{"formula": "amorphous In-Ga-Zn oxide (In:Ga:Zn = 3:1:1)", "case": "O atom (neighbours Ga at 1.88 Å (which has 4 O), In at 2.16 Å (5 O), In at 2.19 Å (3 O), In at 2.40 Å (6 O); 2.51 Å from the defect) at an O vacancy holding two H (charge 0; as two H on metals; the missing O was bonded to 2 In and 1 Ga; nearest metals In at 1.8 Å, Ga at 2.0 Å, In at 2.9 Å, Zn at 3.1 Å and In at 3.3 Å)", "xc": "LAK ΔSCF on r2SCAN geometries", "remark": "not checked against measurements; a learned potential made the glass; includes a lasting rearrangement of the glass", "O 1s BE shift vs. mean O BE of the defect-free film [eV]": 0.77}
{"formula": "monoclinic HfO2(010) between W(110) electrodes with 5.6 more O per nm²", "case": "O atom (bonded to 2 W at 2.04 to 2.11 Å and 1 Hf at 2.05 Å; 3.6 Å from the defect's centre; 1.6 Å into the monoclinic HfO2(010) from the electrode's outer plane) at H on O's site (1.8 Å into the monoclinic HfO2(010) from the electrode's outer plane) in a stack", "xc": "r2SCAN ΔSCF", "remark": "atoms' shifts narrowly missed their lab check; one small model of the interface; includes a wider rearrangement of the stack", "XPS binding-energy shift of O 1s from the same atom's defect-free value [eV]": -1.07}
{"formula": "amorphous In-Zn oxide (In:Zn = 5:1)", "case": "O atom (of a hydroxyl; neighbours Zn at 2.18 Å (which has 5 O), In at 2.27 Å (6 O), In at 2.37 Å (6 O); H at 0.970 Å; 0.97 Å from the defect) at interstitial H (charge -1; as a hydroxyl; nearest metals In at 2.4 Å, Zn at 2.5 Å, In at 2.7 Å, In at 2.9 Å and In at 2.9 Å)", "xc": "HSE06 ΔSCF on r2SCAN geometries", "remark": "a learned potential made the glass; it may ionize in a larger cell; metals trap two of the electrons, and in HSE06 such forms are almost never as stable as charge +1; without the cell's charged background, about 0.2 eV higher per unit of positive charge", "O 1s BE shift vs. mean O BE of the defect-free film [eV]": 1.26}
{"formula": "SiO2 on 4H-SiC(11-20)", "case": "O atom (bonded to 3 Si at 1.67 to 1.79 Å; bonded to the added Si; 1.3 Å into the amorphous SiO2 from the interface) at Si on C's site (charge +2; 0.3 Å into the 4H-SiC from the interface) in a stack", "xc": "HSE06 ΔSCF", "remark": "atoms' shifts narrowly missed their lab check; one small model of the interface; includes a wider rearrangement of the stack; atoms move off their sites", "XPS binding-energy shift of O 1s from the same atom's defect-free value [eV]": 2.36}
{"formula": "bare β-Si3N4(0001)", "case": "O atom (bonded to C, and to Si of the surface; O-C 1.33 Å, O-surface Si 1.71 Å; one of 2 alike) of intact adsorbed dicobalt hexacarbonyl tert-butylacetylene, coverage 0.67 per nm²", "xc": "PBEsol ΔSCF on r2SCAN+rVV10 geometries", "remark": "not checked against measurements; the surface is metastable, as it has a lower form; partly dissociated, with a bond stretched by over 18%; at best metastable, as a reacted form is lower; a bond of the surface opens; less sure, as electrons probably drifted into a level that the hole pulls down", "core-level O 1s binding-energy shift (relative to O bonded to C in gaseous CCTBA) [eV]": -1.84}
{"formula": "non-crystalline Ga2O3", "case": "O atom (of a hydroxyl; neighbours Ga at 1.82 Å (which has 4 O), Ga at 2.04 Å (4 O); H at 0.979 Å; 0.98 Å from the defect) at interstitial H (charge -1; as a hydroxyl; nearest metals Ga at 2.4 Å, Ga at 2.6 Å, Ga at 3.0 Å, Ga at 3.4 Å and Ga at 3.4 Å)", "xc": "HSE06 ΔSCF on r2SCAN geometries", "remark": "a learned potential made the glass; metals trap two of the electrons; includes a lasting rearrangement of the glass; without the cell's charged background, about 0.2 eV higher per unit of positive charge", "O 1s BE shift vs. mean O BE of the defect-free film [eV]": 1.00}
{"formula": "amorphous InGaZnO_x (In/Ga/Zn molar ratio 1/1/2)", "case": "O atom (of a hydroxyl; neighbours In at 2.18 Å (which has 6 O), In at 2.19 Å (6 O); H at 0.967 Å; 0.97 Å from the defect) at an O vacancy holding two H (charge +2; as one H on metal and a hydroxyl; the missing O was bonded to 1 Ga and 2 Zn; nearest metals Ga at 1.9 Å, Zn at 2.0 Å, Zn at 2.5 Å, Ga at 3.3 Å and Zn at 3.4 Å)", "xc": "r2SCAN ΔSCF", "remark": "a learned potential made the glass; without the cell's charged background, about 0.2 eV higher per unit of positive charge", "O 1s BE shift vs. mean O BE of the defect-free film [eV]": 1.12}
{"formula": "low-density a-InGaZnO4 (ρ = 4.75 g/cm³)", "case": "O atom (of a hydroxyl; neighbours Zn at 1.93 Å (which has 4 O), In at 2.06 Å (5 O); H at 0.972 Å; 0.97 Å from the defect) at interstitial H (charge -1; as a hydroxyl; nearest metals In at 2.5 Å, Zn at 2.7 Å, Zn at 2.7 Å, In at 3.6 Å and Ga at 3.6 Å)", "xc": "r2SCAN ΔSCF", "remark": "a learned potential made the glass; metals trap two of the electrons, and in HSE06 such forms are almost never as stable as charge +1; without the cell's charged background, about 0.2 eV higher per unit of positive charge", "O 1s BE shift vs. mean O BE of the defect-free film [eV]": 1.04}
{"formula": "HfO2/SiO2 on Si0.75Ge0.25(001) strained to Si", "case": "O atom (bonded to 2 Si at 1.61 to 1.64 Å with an angle of 141°; 4.1 Å from the defect's centre; 0.8 Å into the amorphous SiO2 from the Si0.75Ge0.25/SiO2 interface at the channel's lower face) at a Si dangling bond (backed by two Ge and one Si) with added Cl (charge 0; 0.1 Å into the Si0.75Ge0.25 from the Si0.75Ge0.25/SiO2 interface at the channel's lower face) in a stack", "xc": "r2SCAN ΔSCF on HSE06 geometries", "remark": "atoms' shifts narrowly missed their lab check; one small model of the interface; the alloy is an ordered stand-in", "O 1s core-level shift relative to the mean binding energy inside the defect-free amorphous SiO2 on the channel's upper face [eV]": -0.65}
{"formula": "amorphous InGaZnO_x (In/Ga/Zn molar ratio 2/3/1)", "case": "O atom (neighbours Ga at 1.81 Å (which has 4 O), Zn at 1.90 Å (4 O), Zn at 2.00 Å (3 O); 3.02 Å from the defect) at an O vacancy (charge 0; the missing O was bonded to 2 In, 1 Ga and 1 Zn; nearest metals Zn at 1.4 Å, In at 1.8 Å, In at 2.3 Å, Ga at 2.7 Å and Ga at 3.8 Å)", "xc": "HSE06 ΔSCF on r2SCAN geometries", "remark": "not checked against measurements; a learned potential made the glass", "O 1s BE shift vs. mean O BE of the defect-free film [eV]": -0.34}
{"formula": "amorphous Al2O3 sandwiched between Mo(110) electrodes with 6.2 additional O atoms/nm²", "case": "O atom (bonded to 1 Al at 1.77 Å and 3 Mo at 2.08 to 2.22 Å; 3.2 Å from the defect's centre; 1.3 Å outside the electrode's outer plane) at C on O's site (0.9 Å outside the electrode's outer plane) in a stack", "xc": "r2SCAN ΔSCF", "remark": "atoms' shifts narrowly missed their lab check; one small model of the interface; the stack has a lower, rebuilt form; includes a wider rearrangement of the stack; atoms move off their sites; the shift's zero is unsure by a few tenths of an eV", "O 1s core-level shift (CLS) referenced to the average binding energy 3 to 5.5 Å from the metal in amorphous Al2O3 with the defect absent [eV]": -0.78}
{"formula": "pristine rutile TiO2(110)", "case": "O atom (in CH3O; bonded to C, and to Ti of the surface) of the adsorbed product of the step MeOH → OMe* + H* (MeOH dissociates at a bond to H), surface concentration Γ = 0.87 nm⁻²", "xc": "HSE06 ΔSCF on r2SCAN+rVV10 geometries", "remark": "not checked against measurements; the product may have lower forms", "O 1s CLS (ref. O bonded to H and C in MeOH gas) [eV]": -2.07}